Simulation summary

* TiGaAl in I41/amd: r2SCAN mean Bader charge on titanium atoms 0.98 e, mean Bader charge on gallium atoms -0.96 e, mean Bader charge on aluminum atoms -0.03 e
* monoclinic CuZn3O(PO4)2 in No. 12: r2SCAN mean Bader charge on copper atoms 1.32 e, mean Bader charge on zinc atoms 1.39 e, mean Bader charge on phosphorus atoms 3.88 e, mean Bader charge on oxygen atoms -1.47 e